First-principles data

With HSEsol, we obtain for monoclinic TiSiTa<sub>2</sub>C<sub>4</sub> [P2/m, no. 10] a theoretical band gap of 0.00 eV.